First-principles data

Crystal	Case	Method	Remark	Result
β-phase Si3N4 (0001) surface functionalized with NH2 at 6.0 groups/nm² and NH at 6.0 groups/nm²	etch step (*N)2(*NH)Hf(NH2) + HF(g) + H2O(g) → (*N)2(*NH)HfF + H2O(g) + NH3(g) (HF replacing NH2, with H2O as the proton's relay; Hf in place of the reacting Si atom; the site also has a dative bond to *NH), computational cell spanning 1.50 nm² in the surface plane	HSE06-D3(BJ)//r2SCAN+rVV10 with a ωB97M-V cluster correction	r2SCAN+rVV10 missed its lab check on barriers; a barrierless path may exist; a higher saddle may lie on the way; the saddle covers only a later part of the step; the saddle covers only part of the step; the saddle may be that of another motion	energy barrier for the back reaction from the adsorbed product complex 0.19 eV
α-cristobalite SiO2(101) at a hydroxyl coverage of 4.9 nm⁻² (one OH per silanol Si)	reaction O-Ta(NMe2)4* + N2H4 → O-Ta(NMe2)3(NHNH2)* + HNMe2 (co-reactant's ligand exchange; following O-H* + Ta(NMe2)5 → O-Ta(NMe2)4* + HNMe2; the grafted Ta is bonded to one O of the surface), calculated in a cell of 1.63 square nanometers	rev-vdW-DF2//r2SCAN+rVV10	r2SCAN+rVV10 missed its lab check on barriers; a barrierless path may exist; a higher saddle may lie on the way; the saddle covers only a later part of the step; the saddle covers only part of the step	back-reaction barrier from the surface-bound products 0.06 eV
bare monoclinic HfO2(-111)	etch step *HfBr + HBr(g) → *HfBr-Br + H (on 1 O), where Br is shared with Hf (HBr splitting its H-Br bond; once the site has reacted with 1 HBr), 1.31 nm² cell	r2SCAN+rVV10	not checked against measurements; the product isn't quite the equation's; the saddle may be that of another motion	barrier for the reverse step, starting from an intermediate 0.70 eV
H-terminated Si0.5Ge0.5(100)-(2×1) with one H per dimer atom	etch step (*Ge)GeH3 + *Ge-H → *Ge + *Ge + GeH4(g) (GeH4 leaving, with a neighbour's H; once the site has reacted with 2 H2), computational cell spanning 1.22 nm² in the surface plane	HSE06-D3(BJ)//r2SCAN+rVV10	r2SCAN+rVV10 missed its lab check on barriers; may include the relief of strain in an etched pit; one random arrangement of the alloy	energy barrier for the back reaction from the adsorbed product complex 0.50 eV